Li2Mg5In2O9 in Cm; r2SCAN+rVV10; volumetric mass density: 4.79 g/cm^3; energy relative to the most stable decomposition products: 28 meV per atom; cohesive energy: 4.94 eV/atom
Sb3Te2S in P-3m1; hybrid DFT (HSE06); calculated band gap: 0.00 eV
CuHf4Se4S4 in F-43m; DFT (r2SCAN); ΔEf: -1.50 eV/atom
PbYIO6 in P-31c; r2SCAN+rVV10; atomic volume: 15.2 Å³ per atom
Ag2SnSe3 in Cc; DFT (r2SCAN); volumetric mass density: 5.89 g/cm^3; energy relative to the most stable decomposition products: 2 meV per atom; cohesive energy: 3.05 eV/atom; vs experiment: Ag2SnSe3 (cubic): density 7.05 g/cm³ (synthesized at 6.5 GPa and 1000 C, X-ray density)
AgTe in Pmmn; rev-vdW-DF2; volumetric mass density: 7.68 g/cm^3; energy relative to the most stable decomposition products: 18 meV per atom; electronic density of states at the Fermi level N(EF): 0.44 per eV per atom; vs experiment: AgTe (empressite, Pnma): density 7.51 g/cm³ (natural massive mineral)
Ca7Cu8ZnO16 in Pmm2; hybrid DFT (HSE06); volumetric mass density: 4.75 g/cm^3
Mn4Sb8O17 in P1; a learned potential, on a structure that the potential relaxed and DFT didn't; equilibrium volume V0 from ML force field relaxation only (no DFT relaxation): 15.33 Å³ per atom; MLFF formation energy E_form of the MLFF-optimised structure without DFT re-optimisation: -1.642 eV/atom; MLIP energy above competing phases (MLIP-relaxed structure, no DFT relaxation): 61 meV per atom
LaHfTaO6 in Pmn21, nonmagnetic calculation; hybrid DFT (HSE06); calculated band gap: 4.85 eV
CeMgSc4Nb6O24 in P-1; DFT (r2SCAN); atomic volume: 11.8 Å³ per atom
W3Ga2Si4 in I4/mmm; hybrid DFT (HSE06); calculated band gap: 0.00 eV
Be11SnSe12 in P-31m; hybrid DFT (HSE06); magnetic moment: 0.00 μB/atom